double perovskite barium magnesium tungstate, fluorine-for-oxygen substitution ($\mathrm{F_{O}}$)
functional: r2SCAN with HSE06 band edges
remark: further charges may be stable
zero-phonon line for hole capture in charge state 0: 3.38 eV
Franck–Condon shift for hole capture at charge 0: 0.99 eV
mean phonon energy E$_{ph}$ for capture of a hole by the 0 charge state: 77 meV
lower limit on the Huang–Rhys factor for hole capture by a center of charge 0: 12.9
classical barrier for nonradiative hole capture in charge state 0: 1.43 eV
PL band maximum ħω_max for radiative capture of a VBM hole in charge state 0: 2.39 eV

YAsP4 (P21/m), (10-1) surface, ending in As (out of YAs) over Y (out of YAs) and 2 P
functional: DFT-r2SCAN
occupied surface-state level above the bulk VBM: 0.19 eV
azimuthally averaged tensile surface stress: 1.1 N/m